Calculated properties

1. Cl₆Cs₂LiTl in No. 225, (001)-plane biaxial strain: +1.5%, cell clamped out of plane: DFT-PBEsol static k value 19.4